Within r²SCAN+rVV10, Na₂Y₂Zr₂N₅ [P-3m1, No. 164] is found to have a net spin moment of 0.0 μB/atom.